Zr2CN (space group R-3m), B replacing C (B_{C}), x_B = 25% by DFT-LDA → density of states within about 0.4 eV of the Fermi level 0.253 states/eV per atom
PdNb2Se6, sheet by DFT (PBE) → density of states within about 0.4 eV of the Fermi level 0.222 states/eV per atom
ZrNi4Zn (space group F-43m) by DFT (PBE) → density of states within about 0.4 eV of the Fermi level 0.683 states/eV per atom
Ni2Co2FeAl3 (space group I4mm) by DFT (PBEsol) → density of states within about 0.4 eV of the Fermi level 0.626 states/eV per atom, spin polarisation near the Fermi level -24.55 %, largest spin moment on one atom 2.756 μB
Sn2Ge3Si7 (space group P3m1), neutral missing Ge atom (v_{Ge}) (site 1 of 3), supercell of 36 atoms by DFT-LDA → density of states within about 0.4 eV of the Fermi level 0.181 states/eV per atom
B2 PdAl, neutral missing Pd atom (v_{Pd}), supercell of 32 atoms by DFT (PBE) → density of states within about 0.4 eV of the Fermi level 0.319 states/eV per atom
Fe6As2P (space group P-6) by revPBE → density of states within about 0.4 eV of the Fermi level 0.941 states/eV per atom, spin polarisation near the Fermi level -60.72 %, largest spin moment on one atom 2.269 μB
Sn2SiGe3 (space group P3m1), In replacing Sn (In_{Sn}) (next to 3 Ge and 1 Si), substitution level 1/8 by DFT (PBEsol) → density of states within about 0.4 eV of the Fermi level 0.149 states/eV per atom
PdCo2 (space group Immm) by DFT (PBE) → density of states within about 0.4 eV of the Fermi level 1.074 states/eV per atom, spin polarisation near the Fermi level -69.21 %, largest spin moment on one atom 1.820 μB
PdNiGeSi (space group Pmm2), Sn substituting for Ge, 12.5% Sn by DFT (PBEsol) → density of states within about 0.4 eV of the Fermi level 0.286 states/eV per atom
Fe4AlGeO8 (space group F-43m) by DFT (PBE) → density of states within about 0.4 eV of the Fermi level 0.412 states/eV per atom, spin polarisation near the Fermi level -99.33 %, largest spin moment on one atom 3.839 μB
ordered Sn0.25Si0.25Ge0.5 (space group R3m), C replacing Ge (C_{Ge}) (next to 1 Si and 3 Sn), x_C = 6.25% by DFT (PBEsol) → density of states within about 0.4 eV of the Fermi level 0.101 states/eV per atom
GeSi5C5Sn (space group P3m1), neutral missing Si atom (v_{Si}) (site 4 of 5), supercell of 36 atoms by GFN1-xTB (tight binding) → density of states within about 0.4 eV of the Fermi level 0.258 states/eV per atom
PtHfSe4 (space group P-3m1), neutral Hf antisite on the Pt site (Hf_{Pt}), supercell of 24 atoms by rev-vdW-DF2 → density of states within about 0.4 eV of the Fermi level 0.141 states/eV per atom
Pb2Rh (space group I4/mcm), neutral Pb antisite on the Rh site (Pb_{Rh}), supercell of 24 atoms by DFT (PBE) → density of states within about 0.4 eV of the Fermi level 0.578 states/eV per atom
ZnAl3Ga4 (space group Cm) by DFT (PBE) → density of states within about 0.4 eV of the Fermi level 0.249 states/eV per atom, energy of mixing from GaAl and GaZn in the Aem2 structure -2.688 meV/atom
C54-titanium disilicide, Sn replacing Si (Sn_{Si}), biaxial ε∥ = -3% on (010), 25% Sn by DFT (PBE) → density of states within about 0.4 eV of the Fermi level 0.393 states/eV per atom
NiPtCoRu (space group P4mm), Cu replacing Co (Cu_{Co}), x_Cu = 25% by r2SCAN meta-GGA (remark: doubtful) → density of states within about 0.4 eV of the Fermi level 1.092 states/eV per atom, spin polarisation near the Fermi level -6.28 %, net spin moment of the cell 4.848 μB, largest spin moment on one atom 1.939 μB
MoTiS4 (space group P-1) by r2SCAN+rVV10 → density of states within about 0.4 eV of the Fermi level 0.533 states/eV per atom
In4AlB3Sb4As4 (space group Imm2) by DFT (PBE) → density of states within about 0.4 eV of the Fermi level 0.173 states/eV per atom
TaGeSi (space group P3212), Al substituting for Si, 16.7% Al by DFT (PBE) → density of states within about 0.4 eV of the Fermi level 0.295 states/eV per atom
AlGaNAs (space group P3m1) by DFT-LDA → density of states within about 0.4 eV of the Fermi level 0.108 states/eV per atom
CSi7 (space group Amm2), P replacing C (P_{C}), substitution level 1/4 by GFN1-xTB (tight binding) → density of states within about 0.4 eV of the Fermi level 0.145 states/eV per atom
Ta3Zr2NbSn2 (space group Pm) by LAK → density of states within about 0.4 eV of the Fermi level 1.039 states/eV per atom